With PBE+D3(BJ), we obtain for a sheet of tetragonal BiOCl (number of layers: 1) an ionization energy of 7.4 eV. With PBE, we obtain for a neutral vacancy on the oxygen sublattice (site 2 of 3) in MgZn5O6 (#157) (supercell size: 36 atoms, reference: pure elements) a defect formation energy of 3.7 eV. Calculations on the (100) surface of HfNi2Si2 (I4/mmm) (7.5 Å film) with PBE yield a surface energy γ of 2.2 J m⁻². Calculations on a (10-10) slab of In2AlP3 (#164) (6.5 Å thick film) with PBEsol yield a density of states within about 0.2 eV of the Fermi energy of 0.117 states/eV per atom. With r2SCAN, we obtain for a (001) slab of PtSn4 (#68) (6.5 Å thick film) a density of states within about 0.2 eV of the Fermi energy of 0.477 states/eV per atom. Calculations on PdNiGe2 (#31) with PBEsol yield a formation energy from the elements of -0.3 eV/atom. Calculations on a (110) slab of ordered CsGaBr1.5Cl1.5 (#42) (11.3 Å thick film) with HSE06 yield a calculated energy gap of 1.6 eV. With HSE06@PBE, we obtain for a (11-20) slab of ordered AlP0.5As0.5 (#160) (3.9 Å thick film) an electron affinity χ of 3.4 eV. With PBE, we obtain for a neutral Nb-on-Lu antisite (site 2 of 2) in Lu2TaNbO8 (P2) (24-atom cell) a total spin magnetic moment of the cell of 2 μB and a maximum local spin moment of 1.104 μB. With LDA, we obtain for the (110) surface of BN (F-43m) (7.6 Å film) an electron affinity χ of 4.5 eV. When BN (cubic, F-43m) is measured, the electron affinity is -0.3 eV. Calculations on the (101) surface of L10 MnGa (P4/mmm) (8.7 Å film) with PBE+rVV10L yield a density of states within about 0.2 eV of the Fermi energy of 0.681 states/eV per atom, a spin polarization around the Fermi energy of -29.13 % and a maximum local spin moment of 3.090 μB. Calculations on a (001) slab of B32 NaTl (17.3 Å thick film) with PBEsol (remark: doubtful) yield a density of states within about 0.2 eV of the Fermi energy of 0.549 states/eV per atom.